Calculated properties

InGa6As7 (I-4m2), Ge substituting for As (site 4 of 4), 1 in 35
functional: DFT-r2SCAN
lattice constant a: 4.041 Å
lattice constant c: 40.32 Å
mean distance from the doped site to its 4 nearest neighbours: 2.491 Å
change in volume per atom: 0.029 %

Co4W2Si3Ge (Amm2)
functional: DFT-r2SCAN
density of states within about 0.4 eV of the Fermi level: 0.659 states/eV per atom
shear modulus (Hill average): 80.99 GPa
Young's modulus (Hill average): 217.6 GPa
energy of mixing from Co2WSi2 and Co2WGe2 in the I4/mmm structure: 0.801 meV/atom
Poisson's ratio (Hill average): 0.343
longitudinal speed of sound in a polycrystal: 5.776 km/s

enargite Cu3AsS4, I substitutional on S (I_S) (site 2 of 3), 1 out of 16
functional: r2SCAN+rVV10
substitution energy: 1.1 eV

LaPdAuGe2 (P4/nmm), (100) surface, 4.4 Å film
functional: vdW-DF-cx
calculated band gap: 0.0 eV

Al2NP (Pmn21), neutral interstitial O (O_i), relative to the pure elements, supercell of 32 atoms
functional: SevenNet-l3i5 (machine-learned potential)
formation energy: -2.6 eV

Ga2AlB2P5 (Cm)
functional: DFT-HSE06
shortest distance between two atoms: 1.972 Å

ordered Ba0.5Sr0.5Te (R-3m), neutral Ba self-interstitial (Ba_i), relative to the pure elements, supercell of 28 atoms
functional: DFT-PBEsol
remark: doubtful
formation energy: 2.1 eV

SnGeSSe3 (P21/m), two-dimensional (2D) nanosheet, 2-layer-thick film
functional: HSE06+D3
calculated smallest direct gap: 1.060 eV